Computed values

At the DFT (PBEsol) level, Mg2MnCoNi4N2 (I4/mmm) (remark: not the ground state) shows a density of states within about 0.4 eV of the Fermi level of 0.719 states/eV per atom, a spin polarisation near the Fermi level of -10.11 %, a shear modulus (Hill average) of 79.47 GPa, an energy of mixing from MgCoNi2N and MgMnNi2N in the P4/mmm structure of 3.726 meV/atom, a transverse speed of sound in a polycrystal of 3.490 km/s and an elastic Debye temperature of 524.9 K.
At the DFT-LDA level, a sulfur-for-carbon substitution in Y2RuAgC (P4/mmm) (1 out of 6) shows a density of states within about 0.4 eV of the Fermi level of 0.444 states/eV per atom.
According to r2SCAN meta-GGA, a nitrogen-for-carbon substitution (next to 5 Ti and 1 V) in Ti2VC3 (I4/mmm) (with 16.7% nitrogen) has a density of states within about 0.4 eV of the Fermi level of 0.389 states/eV per atom.
At the r2SCAN meta-GGA level, In3AsSb2 (C2/m) shows a density of states within about 0.4 eV of the Fermi level of 0.346 states/eV per atom.